{"compound": "Ru(0001) with 1.0×10¹⁴ Br/cm² on its terrace", "system": "etch step *Ru + *Br → RuBr(g) (the Ru is an adatom, and takes Br from the terrace), 1.01 nm² supercell", "method": "r2SCAN+rVV10", "remark": "a structure isn't fully relaxed", "r(Ru-Br) at the TS, bond formed [Å]": 2.76, "length of the shortest of 3 scissile Ru-Br bonds in the transition-state geometry [Å]": 2.57, "length of the longest of 3 scissile Ru-Br bonds in the transition-state geometry [Å]": 3.78, "lower bound on the imaginary frequency of the transition state [cm^-1]": 42}